r2SCAN run on Co2Pd3 (R-3m) finished: electronic DOS in a window of about ±0.4 eV centered on the Fermi energy = 1.009 states/eV per atom, spin polarisation in the vicinity of the Fermi level = -55.29 %, largest local spin magnetic moment μ_spin = 2.108 Bohr magnetons
TM run on HfRuRhIn (F-43m), neutral V_Hf, cell size N_atoms = 32 finished: electronic DOS in a window of about ±0.4 eV centered on the Fermi energy = 0.420 states/eV per atom
v2-sregTM run on Ni3In2Se2 shandite, Pt_Ni, 1/12 substitution finished: electronic DOS in a window of about ±0.4 eV centered on the Fermi energy = 0.494 states/eV per atom
vdW-DF3-opt1 run on Zr3TiIn3Se8 (R-3m), neutral Se-on-Zr antisite, 30-atom cell finished: electronic DOS in a window of about ±0.4 eV centered on the Fermi energy = 0.378 states/eV per atom
HISS run on Ti3WGeSi7 (P2) finished: electronic DOS in a window of about ±0.4 eV centered on the Fermi energy = 0.217 states/eV per atom
BLYP run on Sc4C2SSe (P-6m2) finished: electronic DOS in a window of about ±0.4 eV centered on the Fermi energy = 0.095 states/eV per atom
LDA run on Al8N4P2SbAs (Pm) finished: electronic DOS in a window of about ±0.4 eV centered on the Fermi energy = 0.187 states/eV per atom
vdW-DF run on La3InO3 (C2/m), neutral V_La (site 1 of 3), cell size N_atoms = 28 (remark: doubtful) finished: electronic DOS in a window of about ±0.4 eV centered on the Fermi energy = 0.398 states/eV per atom